| compound | symmetry | method | remark | result | observed |
|---|---|---|---|---|---|
| CaB2SnO6 | R-3 | GGA-PBEsol | - | average electronic part of the relative permittivity 3.326; static refractive index n(0) averaged over directions 1.824; optical anisotropy Δn (n_e − n_o) -0.145 | refractive index 1.778 (nordenskiöldine, at 589 nm, in the basal plane), size of the birefringence 0.118 (nordenskioldine) |
| Ca₂SiCO₆ | R32 | GGA-PBE | - | average electronic part of the relative permittivity 2.852; static refractive index n(0) averaged over directions 1.689; optical anisotropy Δn (n_e − n_o) -0.133 | - |
| Sc₄AlInN₆ | Pm | GGA-PBEsol | doubtful | average electronic part of the relative permittivity 9.214 | - |
| Y₂Sc₂AlInN₆ | P2/m | GGA-PBEsol | doubtful | average electronic part of the relative permittivity 9.490; static refractive index n(0) averaged over directions 3.081 | - |
| sodium yttrium sulfide (NaYS₂) | R3̄m | r²SCAN | - | average electronic part of the relative permittivity 4.739; static refractive index n(0) averaged over directions 2.177; optical anisotropy Δn (n_e − n_o) -0.256 | - |
| LiGeSiN₃ | Cm | GGA-PBE | - | average electronic part of the relative permittivity 4.719; static refractive index n(0) averaged over directions 2.172 | - |
| Zn₂Ge₂AsP₃ | C2 | r2SCAN+D3(BJ) | - | average electronic part of the relative permittivity 11.05; static refractive index n(0) averaged over directions 3.324 | - |
| HfZrTi2O8 | P2 | GGA-PBEsol | - | average electronic part of the relative permittivity 5.357; static refractive index n(0) averaged over directions 2.315 | - |
| SrPbTiSnO₆ | R3m | GGA-PBE | - | average electronic part of the relative permittivity 5.962 | - |
| ScGaN2 | Pmmn | GGA-PBEsol | - | average electronic part of the relative permittivity 9.150; static refractive index n(0) averaged over directions 3.025 | - |
| defect chalcopyrite cadmium aluminum sulfide | - | GGA-PBEsol | - | average electronic part of the relative permittivity 5.276; static refractive index n(0) averaged over directions 2.297; optical anisotropy Δn (n_e − n_o) -0.026 | - |
| Pb₂HfTiO₆ | I4mm | GGA-PBE | - | average electronic part of the relative permittivity 6.587; static refractive index n(0) averaged over directions 2.567; optical anisotropy Δn (n_e − n_o) -0.067 | - |
| cesium trichlorogermanate (CsGeCl₃) | R3m | GGA-PBEsol | - | average electronic part of the relative permittivity 4.849; static refractive index n(0) averaged over directions 2.202 | - |
| InAlSeTe | Pm | PBE+D3(BJ) | doubtful | average electronic part of the relative permittivity 8.634; static refractive index n(0) averaged over directions 2.938 | - |
| Bi₃SbO₄Br₄ | I4mm | PBE+D3(BJ) | - | average electronic part of the relative permittivity 6.857; static refractive index n(0) averaged over directions 2.619 | - |
| rocksalt lithium hydride | - | GGA-PBE | - | average electronic part of the relative permittivity 4.422 | electronic permittivity 3.6 (table mostly at 300 K) |
| Bi₂O₂BrCl | Imma | PBE+D3(BJ) | - | average electronic part of the relative permittivity 6.432; static refractive index n(0) averaged over directions 2.536 | - |
| CsKNaAlH₆ | F4̄3m | GGA-PBEsol | - | average electronic part of the relative permittivity 3.667; static refractive index n(0) averaged over directions 1.915; optical anisotropy Δn (n_e − n_o) 0.000 | - |
| InGaS₂ | Pmn2₁ | GGA-PBEsol | - | average electronic part of the relative permittivity 9.886; static refractive index n(0) averaged over directions 3.144 | - |
| Zn4SSeTe2 | Amm2 | GGA-PBE | doubtful | average electronic part of the relative permittivity 8.137 | - |
| Ag₂BrCl | P4/mmm | GGA-PBE | - | average electronic part of the relative permittivity 5.394; static refractive index n(0) averaged over directions 2.322 | - |
| Sn3PbF8 | Pm-3m | GGA-PBEsol | - | average electronic part of the relative permittivity 3.757; static refractive index n(0) averaged over directions 1.938; optical anisotropy Δn (n_e − n_o) 0.000 | - |
| CsK₃I₂Br₂ | I4/mmm | GGA-PBE | - | average electronic part of the relative permittivity 2.614; static refractive index n(0) averaged over directions 1.617; optical anisotropy Δn (n_e − n_o) -0.009 | - |
| AlInO₃ | R32 | GGA-PBEsol | - | average electronic part of the relative permittivity 4.129; static refractive index n(0) averaged over directions 2.032; optical anisotropy Δn (n_e − n_o) -0.077 | - |
| HfZr₂TiO₈ | Amm2 | r²SCAN | - | average electronic part of the relative permittivity 5.478; static refractive index n(0) averaged over directions 2.341 | - |
| Nb₂AsPO₁₀ | P4̄m2 | GGA-PBE | - | average electronic part of the relative permittivity 4.117 | - |
| cubic BAs | F-43m | GGA-PBE | - | average electronic part of the relative permittivity 9.868; static refractive index n(0) averaged over directions 3.141; optical anisotropy Δn (n_e − n_o) 0.000 | refractive index 3.29 (zincblende, 298 K) |
| Li2AlGaTe4 | I-4 | GGA-PBEsol | - | average electronic part of the relative permittivity 6.936; static refractive index n(0) averaged over directions 2.634 | - |
| Sr₄SeS₃ | Pm3̄m | GGA-PBE | - | average electronic part of the relative permittivity 4.784; static refractive index n(0) averaged over directions 2.187; optical anisotropy Δn (n_e − n_o) 0.000 | - |
| HfZrO4 | Pban | GGA-PBEsol | - | average electronic part of the relative permittivity 5.368; static refractive index n(0) averaged over directions 2.317 | - |
| lutetium sesquioxide (Lu₂O₃) | R3̄c | GGA-PBEsol | - | average electronic part of the relative permittivity 4.349; static refractive index n(0) averaged over directions 2.085; optical anisotropy Δn (n_e − n_o) -0.065 | Lu2O3 (C, Ia-3): refractive index 1.927 (at 589 nm); Lu2O3 (Ia-3): electronic permittivity 4 |
| MgZnSe₂ | P6₃mc | GGA-PBE | - | average electronic part of the relative permittivity 5.883 | - |